Q: What does r²SCAN give for CdAl2SeS3 in P1 (remark: without LO-TO splitting)?
A: The maximum zone-center phonon frequency (no LO-TO splitting) is 443 cm-1.

Task: estimate the r²SCAN result for Mg$_2$PSe in R3m, #160 (remark: without LO-TO splitting).
Answer: maximum zone-center phonon frequency (no LO-TO splitting) 387 cm-1

Task: estimate the r2SCAN+U result for columbite-type NiV$_2$O$_6$ (remark: without LO-TO splitting).
Answer: maximum zone-center phonon frequency (no LO-TO splitting) 902 cm-1

Task: estimate the r²SCAN result for K3LuV2O8 in P-3m1 (remark: without LO-TO splitting).
Answer: maximum zone-center phonon frequency (no LO-TO splitting) 967 cm-1

Q: What does r2SCAN+rVV10 give for SmOBr in P4/nmm (remark: without LO-TO splitting)?
A: The maximum zone-center phonon frequency (no LO-TO splitting) is 516 cm-1.

Task: estimate the r²SCAN result for SrLa2O4 in Cmcm (remark: has imaginary modes; without LO-TO splitting).
Answer: maximum zone-center phonon frequency (no LO-TO splitting) 524 cm-1

Q: What does r²SCAN give for ZnGeO3 in Pnma (remark: without LO-TO splitting)?
A: The maximum zone-center phonon frequency (no LO-TO splitting) is 759 cm-1.

Q: What does r²SCAN give for YRh$_3$Si$_2$ in Imma, #74 (remark: without LO-TO splitting)?
A: The maximum zone-center phonon frequency (no LO-TO splitting) is 437 cm-1.